{"formula": "SnPt2Te6", "sg": "P-3m1", "xc": "LDA (VWN)", "theoretical band-gap energy [eV]": 0.00}
{"formula": "Hf3GeO8", "sg": "P4/mmm", "xc": "WC", "remark": "doubtful: the gap is so narrow that the bands may be crossed or inverted", "theoretical band-gap energy [eV]": 0.04}